First-principles data

According to r2SCAN meta-GGA, RhPtAuIn (space group F4̄3m, No. 216) has an abs. cross section per particle volume (small sphere in water, 400–700 nm) of 17 μm²/μm³ and an abs. cross section per particle volume (small sphere in water, 700–1350 nm) of 5.4 μm²/μm³.

At the r2SCAN meta-GGA level, Sr₂PtZn₂ (space group C2/m, No. 12) shows a free-carrier plasma energy without interband screening of 3.29 eV, a minimum principal-axis bare plasma energy ħω_p,min of 2.77 eV, a lowest plasmon excitation energy of 10.96 eV, a plasmonic quality factor −ε_1/ε_2 at 633 nm of 0.30, a solar absorptance of an opaque sample of 40 % and a luminous transmittance of a 10 nm thick film of 37 %.

According to r2SCAN meta-GGA, BaCa₂Al (space group P4mm, No. 99) has a modulus of rigidity (G) of 11.6 GPa, a Young's modulus (Y) of 29.1 GPa, a negative ratio of transverse to axial strain of 0.26, a crystallographic density D_x of 2.60 g/cc, a bulk modulus (K) of 19.8 GPa and a universal elastic anisotropy (A_U) of 1.8.

According to r2SCAN meta-GGA, CsK₃Zn₂Sn₂ (space group Pm, No. 6) has an effective mass of electrons along the crystallographic b axis of 0.55 m_0, a m_e* at 5° from [101̄] of 0.79 m_0 and a m_e* at 11° from [101] of 1.9 m_0.

At the r2SCAN meta-GGA level, iridium-193 Mössbauer spectra of Y₅Ir₂Sb (space group I4/mcm, No. 140) shows an Ir IS vs. Ir metal of 2.29 mm/s.

At the r2SCAN meta-GGA level, Y3In5S12 (space group P21/m) shows an energy separation between the two highest valence bands of 0.02 eV.

According to r2SCAN meta-GGA, HoIrGe (space group Pnma, No. 62) has an absorptive part ε_2 of the interband dielectric function averaged from 800 to 2500 nm of 23.

According to r2SCAN meta-GGA, northupite (Na₃Mg(CO₃)₂Cl) has a modulus of rigidity (G) of 33.8 GPa, a Young's modulus (Y) of 83.9 GPa, a negative ratio of transverse to axial strain of 0.24, a crystallographic density D_x of 2.41 g/cc, a bulk modulus (K) of 54.1 GPa and a universal elastic anisotropy (A_U) of 0.11. In experiments on it, the density is 2.38 g/cm³ (northupite, single crystal, natural crystals, suspension).